{"formula": "NiAgBi4", "sg": "P4/mmm", "xc": "MACE-MPA-0 (machine-learned potential)", "formation energy from the elements [eV per atom]": 0.05}
{"formula": "Zr2CN4", "sg": "P-3m1", "xc": "BEEF-vdW", "remark": "without LO-TO splitting", "ω_max(Γ) [cm^-1]": 2083}
{"formula": "CsWBr6", "sg": "R-3m", "case": "(0001) in-plane biaxial strain of +4.5%, no out-of-plane cell relaxation", "xc": "r2SCAN+SOC", "DOS near E_F (about ±0.2 eV) [states/eV per atom]": 1.150, "strain-induced change in total energy [meV per atom]": 7.871, "average of the two in-plane principal stresses (tension taken as positive) [GPa]": 0.607}
{"formula": "YSeF", "sg": "P4/nmm", "xc": "TPSS", "remark": "doubtful: it includes the strain energy of another functional's geometry", "formation energy from the elements [eV per atom]": -2.49}
{"formula": "MgMoN2", "sg": "P6_3mc", "xc": "DFT-r2SCAN", "formation energy from the elements [eV per atom]": -0.72}
{"formula": "In6AlAs7", "sg": "R3m", "xc": "DFT-r2SCAN", "volume per atom [Å3/atom]": 27.6}
{"formula": "AgCuAl2", "sg": "P6_3mc", "case": "in the IrCuAl2 lattice", "xc": "DFT-PBEsol", "calculated energy band gap [eV]": 0.00}
{"formula": "Ba2NiCd", "sg": "R3m", "xc": "DFT-PBEsol", "volume per atom [Å3/atom]": 36.8}